First-principles data

monoclinic ZrO₂, H–H complex (Hᵢ–Hᵢ); hybrid DFT (HSE06) (remark: shallow levels aren't counted); most positive stable charge state 2 e; q_min (most negative stable charge) -2 e
diamond cubic Si in Fd-3m, Ge on Si's site next to interstitial Ni; hybrid DFT (HSE06) (remark: Ge_Si–Ni_i(+1) is lower with its parts further apart; shallow levels aren't counted); most positive stable charge state 1 e